Simulation summary

α-quartz SiO2(10-10) with a vicinal OH density of 7.6 per nm², band of the bend of OH bonded to Si (6 modes per cell) at the reacting site before the step O-H* + HfCl4 → O-HfCl3* + HCl, lateral cell size 1.3 nm² by DFT-PBEsol (remark: not checked against measurements; rough, from few k-points) => IR band intensity per simulation cell (sum over both field directions parallel to the surface) 550 km/mol